Calculations on an O vacancy near the interface of amorphous ZrO2 on amorphous Al2O3 (5.2 Å into the amorphous Al2O3 from interface 1) with HISS (remark: one site in one model; shallow levels aren't counted; a nearby site is lower; a lower state of another sort isn't counted; a lower structure may be missing) yield a stable charge with the Fermi level at the VBM of amorphous ZrO2 of 2 e and a stable charge with the Fermi level at the CBM of amorphous ZrO2 of 0.00 e.

With r²SCAN, we obtain for interstitial-type O defect near the boundary of non-crystalline ZrO2 on non-crystalline SiO2 (d = 0.4 Å into a-ZrO2 (interface 1), coordination 1 O + 1 Zr for charge +2 and 1 Si + 1 Zr for charge -2) (remark: one site in one model; shallow levels aren't counted; includes a wider rearrangement of the stack) a stable charge with the Fermi level at the VBM of amorphous ZrO2 of 1 e and a stable charge with the Fermi level at the CBM of amorphous ZrO2 of -2 e.